Computed values

LiSn(CO3)(PO4) (space group P21/m, #11) | r²SCAN | electron m* (∥ b): 0.51 m_0 | effective electron mass at 2° to the [10−1] direction: 0.92 m_0 | effective electron mass at 28° to the [101] direction: 1.0 m_0
Ti(PO4)F (space group C2/c, #15) | r²SCAN | conduction-band effective mass at 7° from the c axis: 1.9 m_0 | electron mass in a direction 7° away from the perpendicular to the b–c plane: 2.2 m_0 | electron m* (∥ b): 12 m_0